Calculated properties

Q: What does HSE06 (relaxed in HSE06) give for an O vacancy holding one H in amorphous In-W oxide (In:W = 5:1) (remark: a learned potential made the glass; not checked against measurements; only 6 of 12 sites gave a value)?
A: The standard deviation over sites of the reaction energy per H for filling the vacancy from H$_{2}$ gas, charge state +2 empty and +1 filled, Fermi level at the CBM is 0.31 eV.

Task: estimate the DD-PBE0 result for an O vacancy holding one H in amorphous In-La oxide (In:La = 5:1) (remark: a learned potential made the glass; not checked against measurements).
Answer: standard deviation over sites of the reaction energy per H for filling the vacancy from H$_{2}$ gas, charge state 0 empty and +1 filled, Fermi level at the CBM 0.33 eV and standard deviation over sites of the reaction energy per H for filling the vacancy from H$_{2}$ gas, charge state +2 empty and +1 filled, Fermi level at the CBM 0.14 eV